Li2HgGa2As in P3m1, #156
functional: PBE
remark: doubtful: it includes the strain energy of another functional's geometry
energy of formation: -0.26 eV per atom

Cd5HgS6 in P3m1, #156
functional: PET-OMat-S (machine-learned potential)
energy of formation: -0.56 eV per atom

InLiP2O6 in C2, #5
functional: PBE+D3(BJ)
energy of formation: -1.88 eV per atom

Zr3InN4 in Pm-3m, #221
functional: LDA
energy of formation: -1.52 eV per atom

PtReS3Se in P3m1, #156
functional: PET-OMat-S (machine-learned potential)
remark: doubtful: it includes the strain energy of another functional's geometry
energy of formation: -0.01 eV per atom

Pb2TiZrO6 in I4mm, #107
functional: PW91
remark: doubtful: it includes the strain energy of another functional's geometry
energy of formation: -2.42 eV per atom

Pt4VSi3 in Pm, #6
functional: revTPSS
remark: doubtful: it includes the strain energy of another functional's geometry
energy of formation: -0.52 eV per atom

Ba3Ti2SnO9 in P4/mmm, #123
functional: MACE-MPA-0 (machine-learned potential)
energy of formation: -2.91 eV per atom

ordered NiGe0.5Si0.5 in P2_1, #4
functional: MACE-MPA-0 (machine-learned potential)
energy of formation: -0.31 eV per atom

BST50 in P4/mmm, #123
functional: PBE
energy of formation: -3.12 eV per atom

ordered InAs0.5Sb0.5 in P-4m2, #115
functional: LDA
energy of formation: -0.12 eV per atom

Li5HfP3 in C2/c, #15
functional: PBE
energy of formation: -0.82 eV per atom

Ba8Sb2AsP in Amm2, #38
functional: MACE-MPA-0 (machine-learned potential)
energy of formation: -0.80 eV per atom

Pb3La3TlGa2 in P3, #143
functional: PET-OMAD-S (machine-learned potential)
energy of formation: -0.49 eV per atom

Hf3WO8 in P-4m2
functional: SCAN
remark: doubtful: it includes the strain energy of another functional's geometry
energy of formation: -3.26 eV per atom

Au2CuIn in Pmmm, #47
functional: PET-OMat-S (machine-learned potential)
energy of formation: -0.09 eV per atom

Y2Sc2AlInP6 in P2/m, #10
functional: MACE-MPA-0 (machine-learned potential)
energy of formation: -0.95 eV per atom

TiBiSc2O6 in R3, #146
functional: revPBE
remark: doubtful: it includes the strain energy of another functional's geometry
energy of formation: -2.62 eV per atom

CoRuNiSi6 in P3m1
functional: MACE-MPA-0 (machine-learned potential)
energy of formation: -0.39 eV per atom

β-pyrochlore RbOs2O6
functional: RPBE
remark: doubtful: it includes the strain energy of another functional's geometry
energy of formation: -1.24 eV per atom

CsPbFBr2 in P4/mmm
functional: PBE+D3
energy of formation: -2.03 eV per atom

CrP2O7 in P2_1, #4
functional: PBE+U
energy of formation: -2.46 eV per atom

ordered Sn0.2Si0.8C in Cm, #8
functional: r2SCAN
energy of formation: -0.08 eV per atom

CdSmPd in P-62m, #189
functional: r2SCAN
remark: doubtful: it includes the strain energy of another functional's geometry
energy of formation: -0.66 eV per atom